First-principles data

We ran HSE06 on r2SCAN geometries on a Ga atom (bonded to 5 O; 3.61 Å from the defect) at an O vacancy (charge +2; the missing O was bonded to 1 Ga and 2 Zn; nearest metals Zn at 2.2 Å, Zn at 2.4 Å, Ga at 2.5 Å, Ga at 2.7 Å and Ga at 2.7 Å) in a-InGaZnO4 model prepared by cooling at 270 K/ps (remark: such values missed their lab check; a learned potential made the glass; includes a lasting rearrangement of the glass) and found that its quadrupole coupling C_Q of ⁷¹Ga is 22.5 MHz.
We ran scalar-relativistic Hartree-Fock on a neutral Cl atom interacting with a neutral Ge atom in vacuum (lowest-energy state found, zero impact parameter, as a function of c.m. collision energy) (remark: not checked against measurements) and found that its distance of closest approach (at 1 eV) is 1.696 Å, its distance of closest approach (at 3 eV) is 1.622 Å, its distance of closest approach (at 10 eV) is 1.465 Å, its distance of closest approach (at 30 eV) is 1.257 Å, its distance of closest approach (at 100 eV) is 0.975 Å and its distance of closest approach (at 300 eV) is 0.723 Å.
We ran ωB97M-V without VV10//ωB97X-D3(BJ) on gaseous ZnHCl (name: chlorohydridozinc) (remark: not checked against measurements) and found that its mean static electronic polarizability is 5.90 Å³.
We ran r²SCAN on an H atom (neighbours Ga at 1.53 Å (which has 4 O); nearest O at 2.53 and 2.62 Å; H at 2.09 Å) at an O vacancy holding two H (charge 0; as two H on metals; the missing O was bonded to 3 Ga; nearest metals Ga at 2.0 Å, Ga at 2.0 Å, Ga at 2.5 Å, Ga at 3.2 Å and Ga at 3.6 Å) in amorphous In-Ga oxide (In:Ga = 1:5) (remark: such values missed their lab check, which had only other elements; a learned potential made the glass) and found that its quadrupole coupling C_Q of ²H is 0.088 MHz and its field-gradient asymmetry η is 0.08.
When B-site Hf (Hf_B) in BN (boron nitride) (space group F-43m) (in the q = +1 charge state) is calculated with PBEsol (remark: from a small supercell, whose images affect the defect strongly), the distance from Hf to N (the 4 nearest N) is 1.89 Å and the stretching force constant between Hf and N (the 4 nearest N) is 31.9 eV/Å².
When the reaction Mo(MeCp)(CO)2(NO) → Mo(MeCp)(CO)(NO)* + CO (Mo(MeCp)(CO)2(NO) = dicarbonyl(methylcyclopentadienyl)(nitrosyl)molybdenum) on H-passivated Si(100)-2×1 with each dimer atom bonded to one H (cell footprint 1.18 nm²) is calculated with HSE06-D3(BJ)//r2SCAN+rVV10 (remark: not checked against measurements), the reaction energy (from the separated reactants to the adsorbed products) is -0.01 eV, the reaction energy (from the separated reactants to the separated products) is 0.13 eV and the desorption energy of the gaseous product is 0.14 eV.
We ran harmonic transition-state theory on r2SCAN+rVV10//rev-vdW-DF2 on scission of surface-bound CH2NH2 into surface-bound CH2 and NH2 on Ru(10-11) (remark: the same calculation in rev-vdW-DF2 missed its lab check on barriers) and found that its log10 of the forward rate constant in s⁻¹ (200 °C) is 2.7, its log10 of the forward rate constant in s⁻¹ (300 °C) is 4.6, its log10 of the forward rate constant in s⁻¹ (400 °C) is 6.0 and its log10 of the backward rate constant in s⁻¹ (300 °C, per site at unit coverages) is -3.4.
When the gas-phase ion-pair formation e⁻ + WCl2(OH) → WCl(OH)⁺ + Cl⁻ + e⁻ is calculated with B2GP-PLYP-D3(BJ)//ωB97X-D3(BJ) (remark: not checked against measurements), the thermochemical threshold energy at 0 K is 8.23 eV.